Calculated properties

DD-RSH-CAM predicts that a Si_i center in ordered Mg0.125Zn0.875Se in F-43m, No. 216 (an ordered alloy) has a d_min(Si–Se), q = +2 of 2.54 Å, a d_min(Si–Zn), q = 0 of 2.29 Å, a d_min(Si–Se), q = -1 of 2.27 Å and a d_min(Si–Se), q = -2 of 2.29 Å.